[DFT-r2SCAN] Ca3Ni2Cu2As4 (space group P-3m1): electrons per atom (filled shells, Ni 3d) = 8.9, band centre from the Fermi level (filled shells, Ni 3d) = -2.00 eV, electrons per atom (filled shells, Cu 3d) = 9.8, band centre from the Fermi level (filled shells, Cu 3d) = -3.29 eV, electrons per atom (filled shells, As 4s) = 1.7, band centre from the Fermi level (filled shells, As 4s) = -11.41 eV
[DFT-r2SCAN] Tl3Mn2ScSe6 (space group C2/m): sizes of spin moments (with spin-orbit coupling, Mn) = 4.07 μB, net spin moment (with spin-orbit coupling) = 8.25 μB per formula unit
[r2SCAN+rVV10] RbMgZnCl5 (space group C2/c): mean Bader charge (Rb) = 0.87 e, mean Bader charge (Mg) = 1.75 e, mean Bader charge (Zn) = 1.19 e, mean Bader charge (Cl) = -0.76 e
[DFT-r2SCAN] orthorhombic Mg₅Au (space group Cmmm, orthorhombic): formation energy = -0.2 eV per atom
[DFT-r2SCAN] rhombohedral Ag₃Sc₃TiSe₈ (space group R3̄m, rhombohedral): gap slope with pressure = -40.7 meV/GPa, calculated gap slope with log volume = 2.38 eV, calculated least direct gap slope with log volume = 2.36 eV, hydrostatic bulk modulus = 58.5 GPa
[DFT-r2SCAN] YAgAu2Zn2 (space group P-3m1): states at Fermi level with spin-orbit coupling = 0.37 per eV per atom
[DFT-r2SCAN] monoclinic ScZrAg (space group C2/m, monoclinic): reflectance (450 nm) = 57 %, reflectance (550 nm) = 58 %, reflectance (633 nm) = 60 %, reflectance (650 nm) = 61 %
[r2SCAN+rVV10] monoclinic Sb₂AsSe (space group Cm, monoclinic): electrons per atom (filled shells, As 4p) = 3.5, band centre from the Fermi level (filled shells, As 4p) = -3.49 eV, electrons per atom (filled shells, Se 4p) = 4.4, band centre from the Fermi level (filled shells, Se 4p) = -3.71 eV